TiN(111) with NH adsorbed at 100% of the lattice positions that the next N atoms would occupy, adsorbed product of the step N-H* + Zr(NMe2)4 → N-Zr(NMe2)3* + HNMe2, adsorbed at an areal density of 1.08/nm² by r2SCAN on r2SCAN+rVV10 geometries (remark: an idealized termination; the product may have lower forms) → work function with the adsorbate present 3.41 eV
Ir(111)-(2×2)-O (θ = 1/4, fcc sites), intact adsorbed EtCOOH, adsorbed at an areal density of 0.98/nm² by r2SCAN on r2SCAN+rVV10 geometries (remark: at best metastable, as a reacted form is lower) → work function with the adsorbate present 4.73 eV
clean Pd(111), adsorbed atomic O, adsorbed at an areal density of 0.95/nm² by r2SCAN on r2SCAN+rVV10 geometries → work function with the adsorbate present 5.40 eV
Ru(0001), with a quarter layer of O in hcp hollows (2×2), reacted SiH2(NHtBu)2 (split into C8H20N2Si (on O and Ru) and 2 × H (on Ru)), coverage 0.57 per nm² by r2SCAN on r2SCAN+rVV10 geometries (remark: other products may be lower) → work function with the adsorbate present 4.38 eV